Calculations on dicobalt hexacarbonyl tert-butylacetylene adsorbed on α-cristobalite SiO2(101) with 4.9 F per nm² (coverage 0.61 per nm², intact) with r²SCAN+rVV10 yield a min. nonbonded d(H···F), H in adsorbate, F in surface of 2.42 Å and a largest Δr(Co–C) upon adsorption of 0.012 Å.